Simulation summary

1. aqueous cleavage of the Si-O bond of Si(CH=CH2)(CH3)2-OSiH3 (a cluster model of a silylated oxide or low-k film) by OH⁻, 3 further explicit waters, etchant at 1 mol/L, associative path: r2SCAN-D4/SMD//B3LYP-D4 (remark: this method missed its lab check) G_rel of the reactant complex (RC) at 25 °C, with the infinitely separated reactants set to zero 34.0 kJ/mol, Gibbs free energy of the first transition state (Si-O bond formation) relative to the separated reactants at 25 °C 61.7 kJ/mol, ΔG(INT) vs. separated reactants (adduct, 25 °C) 58.4 kJ/mol, G(TS2) − G(separated reactants) for the Si–O bond-breaking step at 25 °C 62.1 kJ/mol, Gibbs energy ΔG of the post-reactive complex relative to the reactants at infinite separation (25 °C) -5.6 kJ/mol
2. fluorinated monoclinic HfO₂(001) surface with 7.6 bridging F atoms per nm², O atom (bonded to H and C; donating an H bond to O) of intact adsorbed acetylacetone (enol), coverage 0.95 per nm²: r2SCAN ΔSCF on r2SCAN+rVV10 geometries (remark: its lab check passed, but had no case like this; one of several forms of this termination; the surface is metastable, as it has a lower form) O 1s BE (vs. E_vac of the adsorbate-free surface, one-point calibration to experiment) 539.62 eV, E_B(O 1s) − E_B(substrate O 1s) 3.18 eV, O 1s CLS in the initial-state approximation, relative to the substrate peak 1.75 eV, final-state component of the O 1s CLS (referenced to the substrate line) 1.43 eV
3. 4H-silicon carbide (No. 186), silicon vacancy adjacent to silicon-site phosphorus (V(Si)–P(Si)), on the hexagonal site of Si and the quasi-cubic site of Si, net spin 2 μB at charge +1 and 3 μB at charge 0, in a metastable form at charge +1: r²SCAN (remark: the same atoms are lower as another defect; may be a broken-symmetry spin state; the spin is unsure; this method missed its lab check) (+/0) level relative to the valence band maximum 0.40 eV, (+/0) level's depth below the conduction band minimum 2.21 eV
4. adsorbate-free Ta (110) facet, surface Ta atom (bonded to H and 10 Ta, and to N of the adsorbate; 0.1 Å above the adsorbate-free surface's top heavy atom) beside reacted SiMe2(NMe2)2 (split into C4H12NSi (on Ta), C2H5N (on Ta) and H (on Ta)), coverage 0.81 per nm²: r2SCAN+rVV10 (remark: other products may be lower) bond distance R(Ta–H) 2.02 Å, min. Ta-Ta bond distance 2.82 Å, longest Ta-Ta bond distance 3.43 Å, Ta–N bond length to the adsorbate 2.19 Å
5. wurtzite-phase Al₀.₆₇Sc₀.₃₃N(0001) layer between two aluminum (111) contacts held at the same potential, 8 cation planes thick, ordered alloy with zigzag chains of the rarer cation, fcc Al strained to fit the film, abrupt single-domain model, polarized from bottom to top, with one N moved from the film's outermost layer into the electrode at the top interface, one per 55 Å², neutral cell, planes counted from the interface that the polarization points away from: r2SCAN+rVV10 (remark: not checked against measurements; an electrode reconstructed) Fermi-level density of states of cation layer 1 0.032 per eV per cation, Fermi-level density of states of cation layer 2 0.0042 per eV per cation, Fermi-level density of states of cation layer 3 0.00062 per eV per cation, Fermi-level density of states of cation layer 4 0.00016 per eV per cation, Fermi-level density of states of cation layer 5 0.00036 per eV per cation, Fermi-level density of states of cation layer 6 0.0017 per eV per cation
6. anatase TiO₂ supercell of 16 formula units with 1 Ti replaced by Nd and 1 H added interstitially, lowest arrangement found, stress-free, space group Pm: r2SCAN+rVV10 (remark: not checked against measurements) average bond length d_av of Ti 1.939 Å, shortest Ti bond length 1.722 Å, ECN of Ti 5.7, maximum displacement d_max of Ti from its ideal site 0.27 Å, average bond length d_av of Nd 2.296 Å, shortest Nd bond length 2.262 Å
7. wurtzite AlN (P63mc), Sc on Al's site next to Ti on Al's site, charge -1, spin 1, about Cs symmetry, nucleus: Al with 4 N at 1.84 to 1.90 Å, 3.18 Å from the atom with the most spin, mean of 2 alike: PBEsol on HSE06 geometries (remark: the isotropic part lacks core polarization) isotropic component of the aluminum-27 hyperfine interaction 11.8 MHz, ²⁷Al dipolar hyperfine coupling b (A_∥ = a_iso + 2b) 0.72 MHz
8. Si–O bond cleavage in SiF₃-OSi(OH)₃ (a cluster model of SiO₂) by HF in aqueous solution, no further explicit waters, etchant at 1 mol/L, associative path: DLPNO-CCSD(T)/CBS//B3LYP-D4 plus ωB97M-V/SMD solvation (remark: this method missed its lab check) ΔG‡(25 °C, largest rise from reactants or any earlier minimum) 115.2 kJ/mol, per-bond log10 TST rate (rate in s⁻¹) for 1 M etchant at T = 25 °C -7.4
9. amorphous mixed oxide of indium, gallium and zinc in the atomic proportions 2:1:3, O vacancy with one H 2.1 Å away (charge 0; as H on metal; the missing O was bonded to 2 In, 1 Ga and 1 Zn; the metals nearest to the vacant site are In at 1.7 Å, In at 1.8 Å, Ga at 2.5 Å, Zn at 2.6 Å and Zn at 3.2 Å): LAK on r2SCAN geometries (remark: not checked against measurements; a learned potential made the glass; this form is never the stable one in HSE06) rms width of the whole ESR spectrum from In, Ga and H hyperfine coupling 264.9 mT, square root of the second central moment of the full EPR spectrum due to In, Ga and H hyperfine interactions without the nucleus contributing most 142.6 mT, spin-density participation ratio normalised to a cell of about 160 atoms 0.057
10. amorphous In-Ga oxide (In:Ga = 1:1), O atom (bonded to 1 In and 2 Ga; 2.85 Å from the defect) at an O vacancy (charge 0; the missing O was bonded to 3 In and 1 Ga; nearest metals Ga at 1.6 Å, In at 2.1 Å, In at 2.3 Å, In at 2.6 Å and In at 3.2 Å): LAK on r2SCAN geometries (remark: such values missed their lab check; a learned potential made the glass) C_Q(¹⁷O) 4.36 MHz
11. reactant complex of the gas-phase ligand exchange Cu(dmap)2 + SiH3N(CH3)2 → Cu(N(CH3)2)(dmap) + SiH3OCH(CH2N(CH3)2)(CH3), doublet; dmap: 1-dimethylamino-2-propoxide: ωB97X-D3(BJ) silicon–oxygen distance for the bond that the reaction forms 2.64 Å, MBO of the Si–O bond that forms in the reaction 0.12
12. Mn substituting for Al at the Σ3 (112)[1-10] symmetric tilt grain boundary in L12 Al3Sc, 0.61 solute atoms per nm²: r²SCAN (remark: not checked against measurements; the functionals disagree on the sign) lowest segregation energy relative to the same kind of site in bulk Al₃Sc (negative if bound) -0.14 eV
13. CdI₂-type ZnBr₂ bilayer with antiparallel AbC AcB stacking, sites lettered from the bottom, anions in capitals: optB86b-vdW (remark: not checked against measurements) VBM relative to the vacuum level above -7.066 eV, CBM vs. vacuum (top surface) -3.774 eV
14. bare hexagonal La2O3(0001), Cl atom (in Cl4Si2; bonded to Si, and to La of the surface; one of 2 alike) of reacted Si2Cl6 (split into Cl4Si2 (on La and O) and 2 × Cl (on La)), coverage 0.83 per nm²: r2SCAN ΔSCF on r2SCAN+rVV10 geometries (remark: its lab check passed, but had no case like this; other products may be lower; a little less sure, as it converged slowly) Cl 2p3/2 BE (vs. E_vac of the adsorbate-free surface, one-point calibration to experiment) 204.22 eV
15. a-Al₂O₃ functionalized with OH at 7.2 groups/nm², O atom (bonded to C and Si, and to Al of the surface) of intact adsorbed SiPh(OMe)3, coverage 0.45 per nm²: PBEsol ΔSCF on r2SCAN+rVV10 geometries (remark: not checked against measurements; one small patch, and a learned potential made the glass; the surface is metastable, as it has a lower form) core-level O 1s binding-energy shift (relative to O bonded to C and Si in gaseous SiPh(OMe)3, 1.42 and 1.63 Å from its heavy neighbours) 0.92 eV
16. bond-breaking step CCCCC* → CCC* + C2* on the Al/Cu-terminated (101) slab of θ-CuAl₂: r2SCAN+rVV10//rev-vdW-DF2 (remark: the same calculation in rev-vdW-DF2 missed its lab check; the surface itself rearranges) E_a from the adsorbed reactant 1.60 eV
17. gas-phase reaction Hf(N(CH3)2)3Cp + Si(NH2)4 → Hf(N(CH3)2)3(NH2) + Si(NH2)3(cyclo[CHCHCHCHCH]), second reactant: a molecular model of an amino group; surface modeled: silicon nitride: PW6B95-D3(BJ)//ωB97X-D3(BJ) (remark: not checked against measurements) molar reaction enthalpy Δ_rH at T = 298 K 143.4 kJ/mol
18. tetragonal lead titanate, titanium-site niobium (Nb(Ti)): HSE (remark: a less sure level; may be too deep; less sure for a partly filled d or f shell; the host's gap is unsure; this method missed its lab check) (+/0) level's depth below the conduction band minimum 0.29 eV
19. amorphous Ga-Zn oxide (Ga:Zn = 2:1), O atom (bonded to 3 Ga; 3.03 Å from the defect) at interstitial H (charge +1; as a hydroxyl; nearest metals Ga at 2.3 Å, Zn at 2.5 Å, Zn at 2.5 Å, Ga at 2.9 Å and Ga at 3.1 Å): r²SCAN (remark: such values missed their lab check; a learned potential made the glass) C_Q(¹⁷O) 5.22 MHz, EFG tensor asymmetry 0.45
20. hydrogen interstitial in a-InGaZnO₄, 168-atom sample no. 5: DD-PBE0 + transition-state theory with r2SCAN prefactors (remark: a learned potential made the glass; the activation energy is too high, to judge by measurements) defect diffusivity at 100 °C in charge state +1, as log10(D in cm²/s) -17.4
21. conversion of surface-bound SiI₃N(C(CH₃)(NCH(CH₃)₂))(CH(CH₃)₂) to surface-bound SiI₂N(C(CH₃)(NCH(CH₃)₂))(CH(CH₃)₂) plus one iodine adatom on the cobalt/silicon-terminated (110) face of CoSi₂: harmonic transition-state theory on rev-vdW-DF2 (remark: this method missed its lab check on barriers; a lower, chelated state may have been missed; further bonds break past the saddle) log10 of the forward rate constant in s⁻¹ at 200 °C 10.2, log10 of the forward rate constant in s⁻¹ at 300 °C 10.7, log10 of the forward rate constant in s⁻¹ at 400 °C 11.1
22. near-interfacial O_i defect in an a-La₂O₃/a-SiO₂ stack, 3.3 Å into the amorphous La2O3 from interface 1, bonded to 3 La + 1 O at charge 0, bonded to 4 La at charge -2, Fermi level at the VBM of amorphous La2O3, against O2 molecules: HISS (remark: one site in one model; the defect moves or rebonds away from this site; not converged with the cell's size; not checked against measurements) formation energy (q = -2) 3.95 eV
23. h-boron nitride (No. 194), nitrogen vacancy adjacent to boron-site magnesium (V(N)–Mg(B)), at the measured lattice, charge +1, spin 1/2, about Cs symmetry, nucleus: B with 3 N at 1.44 to 1.45 Å, 3.78 Å from the atom with the most spin, mean of 2 alike: r2SCAN on HSE06 geometries (remark: in a test radical the isotropic part was over 25% off the all-electron value) isotropic hyperfine parameter a for ¹¹B 3.72 MHz, b(¹¹B) (A∥ = a + 2b) 0.87 MHz
24. amorphous TiSi2O6, one NO molecule, at one cell's bottleneck, in a ring of 2 Ti, 4 Si and 6 O atoms, centred 1.88 Å from the nearest atom of the undisturbed glass, closest contact N to O 2.46 Å: r2SCAN on r2SCAN+rVV10 geometries (remark: not checked against measurements; a learned potential made the glass; the search can miss sites where the gas takes an electron or reacts) bottleneck energy of the easiest permeation path through the glass, relative to the permeant in vacuum 0.97 eV
25. sphalerite-type AlN with 8.33% Si occupancy of the cation sites and 8.33% C occupancy of the anion sites, stress-free, one quasi-random Al44Si4C4N44 cell: HSE06 on r2SCAN+rVV10 geometries (remark: not checked against measurements) ΔE_VBM with respect to the wurtzite phase (aligned at anion sites) -0.01 eV, shift of the conduction band minimum from its wurtzite-phase value, referenced to the anions -1.51 eV
26. initially bare TiN(100), with N replaced by O at 2.8 per nm², recoil ejection of TiO2 from the surface, kick along the outward normal to the group TiO2 as a whole with ligands that it shared with its neighbours, which has 3 Ti-N and 8 O-Ti bonds to the surface and whose Ti lies 0.22 Å below the highest atom, 0.71 nm² cell at 0 K: PBEsol on r2SCAN geometries (remark: not checked against measurements) unrelaxed binding energy of TiO₂ (cost of removal as a neutral unit, all atoms fixed) 16.89 eV
27. a 6-atom Co cluster on bare RuO2(110), lowest form found, unreacted with the surface: r2SCAN+rVV10 (remark: this method missed its lab check; the slab's magnetism may be an artefact) E_b = [n E_adatom/slab − E_cluster/slab − (n − 1) E_slab]/n 0.43 eV, E_detach (one atom to an isolated adatom) 0.42 eV
28. interstitial hydrogen in amorphous indium tin zinc oxide (In:Sn:Zn = 4:1:1), mean over sites: DD-PBE0 (remark: a learned potential made the glass; not checked against measurements; some of its traps are shallow in r2SCAN, and may ionise in a larger cell) ΔE(hydride → OH beside 2 trapped e⁻, q = -1) -0.54 eV
29. gas-phase ligand exchange Rh(C2H4)2(acac) + SiH2Cl2 → Rh(C2H4)2Cl + SiH2ClOC(CH3)(CHC(CH3)(O)), acac: acetylacetonate: ωB97X-D3(BJ) length of the newly formed Rh–Cl bond in the first product 2.27 Å, MBO of the newly formed Rh–Cl bond in product 1 0.83, Hirshfeld charge of Rh in the first product 0.38 e, Si-O distance (new bond, second product) 1.72 Å, MBO of the newly formed Si–O bond in product 2 1.38, net charge on Si in the second product from Hirshfeld population analysis 0.35 e
30. vacant N site near the boundary between Al₂O₃ and Al₀.₂₅Ga₀.₇₅N(0001), 3.5 Å into the Al0.25Ga0.75N from interface 2, the N face, (000-1), of Al0.25Ga0.75N against Al2O3, at a site bonded to 4 Ga, Fermi level at the VBM of Al0.25Ga0.75N, against N2 molecules: r²SCAN (remark: one site in one model; not converged with the cell's size; not checked against measurements) formation energy (q = +3) 0.46 eV
31. *PF₂ → *PF + *F on the Al/Ru-terminated RuAl(110) facet: r2SCAN+rVV10//rev-vdW-DF2 (remark: not checked against measurements; the slab's lower magnetic state isn't used) ΔE_r (each adsorbed species calculated separately) -0.06 eV
32. HF₂⁻-induced splitting of the Si–N bond of the water-solvated silicon nitride cluster Si(OH)₃-NHSiH₃, no further explicit waters, etchant at 1 mol/L, associative path: LC-ωPBE-D3(BJ)/SMD//B3LYP-D4 (remark: this method missed its lab check; with so few waters the separated reactants lie too high, so the etchant seems too reactive) G_rel of the reactant complex (RC) at 25 °C, with the infinitely separated reactants set to zero 0.6 kJ/mol, Gibbs free energy of the first transition state (Si-F bond formation) relative to the separated reactants at 25 °C 33.8 kJ/mol, ΔG(INT1, adduct) at 25 °C relative to separated reactants 17.3 kJ/mol, ΔG of TS2 vs. separated reactants (H transfer, 25 °C) 42.2 kJ/mol, second-intermediate free energy referenced to the free reactants (adduct, 25 °C) 10.9 kJ/mol, Gibbs energy ΔG of the Si–N bond-breaking transition state TS3 at 25 °C referenced to infinitely separated reactants 18.8 kJ/mol